Formula & Space group & Functional & Calculated smallest valence-to-conduction band separation at the same k-point [eV] \\
\hline
BiF$_9$S$_2$Sr$_5$ & P4mm, tetragonal & hybrid DFT (HSE06) & 1.25 \\